In2PAs in R3m, neutral In vacancy (next to 1 As and 3 P), 28-atom cell; DFT (PBE) (remark: doubtful: the moment doesn't fit the electron count, so bands are partly filled on this k-mesh); net spin magnetisation per cell 1.916 μB; maximum site-projected spin moment 0.146 μB
cesium iodide CsI₃ in Pnma, (001) face, 5.0 Å thin film; DFT (PBEsol); conduction band minimum below the vacuum level 3.92 eV
Co-Cu compound CoCu in P2/m; PET-OMat-S (machine-learned potential); Voigt–Reuss–Hill shear modulus 66.60 GPa; Young's modulus (Voigt–Reuss–Hill average) 176.6 GPa
InSb-I, neutral indium-on-antimony antisite, supercell size: 32 atoms, chemical potential limit: Sb-rich; PET-OMat-S+D3(BJ) (machine-learned potential); defect formation energy 1.35 eV
InAl₂P₂As in P3m1, neutral phosphorus vacancy defect (next to 3 Al and 1 In), 24-atom supercell; r2SCANh (remark: doubtful); net spin magnetisation per cell 0.500 μB; maximum site-projected spin moment 0.037 μB
europium palladium silicide EuPd₂Si₂ in I4/mmm; DFT (PBEsol); net magnetization 1.36 Bohr magnetons per atom
LuZrAu4 in C2/m, (100) surface, 13.3 Å film; r2SCAN meta-GGA; theoretical energy gap 0.00 eV
Ba3Pb2Ge7 in C2/m; PET-OMAD-S (machine-learned potential); Voigt–Reuss–Hill shear modulus 18.85 GPa; Young's modulus (Voigt–Reuss–Hill average) 48.53 GPa; max. Γ phonon freq. (computed cell) 197.2 cm^-1; Hill-averaged Poisson ratio 0.287; longitudinal wave velocity of the polycrystalline aggregate 3.006 km/s; aggregate shear-wave velocity V_S 1.643 km/s
yttrium scandium indium nitride Y₂Sc₃InN₆ in Cm; DFT-LDA (remark: doubtful: it includes the strain energy of another functional's geometry); excess enthalpy over a mechanical mixture of C2/m Sc₅InN₆ and C2/m Y₅InN₆ 40.52 meV/atom
indium aluminum gallium oxide InAl₂GaO₆ in R3; PBE+D3(BJ) (remark: doubtful); hole effective mass m_h* harmonically averaged over directions 1.633 m₀
t-ZrO₂(100) surface, 7.2 Å thin film; HSE06 hybrid DFT; theoretical direct band gap 5.183 eV; vs expt.: ZrO2 (tetragonal, P42/nmc): smallest direct gap 5.87 eV (film, nanostructure, 5 nm layers in Al2O3 nanolaminate, Al2O3 absorption subtracted, optical transmission and reflection)
titanium chromium tungsten nitride Ti₄CrWN₆ in C2/m; DFT (PBE) (remark: doubtful: the cell and its end members may not have kept one structure); excess enthalpy over a mechanical mixture of Immm Ti₂CrN₃ and Immm Ti₂WN₃ 1.616 meV/atom
Zr2CS MAX phase in P63/mmc, neutral Zr vacancy, 32-atom cell; DFT (PBE); N(E) within ~0.4 eV of E_F 0.259 states/eV per atom
B₂NP(11-20) surface in P3m1, 10.1 Å thin film; HSE06 hybrid DFT; conduction band minimum below the vacuum level 3.68 eV
Au-In compound Au₃In in I4/mmm, (100) face, 6.2 Å thin film; DFT (PBEsol); work function Φ 4.74 eV
Sb4Se3Te3 in Cm, sheet, 1 layer; r2SCAN+rVV10 (remark: doubtful: it includes the strain energy of another functional's geometry); ΔH_f -0.12 eV per atom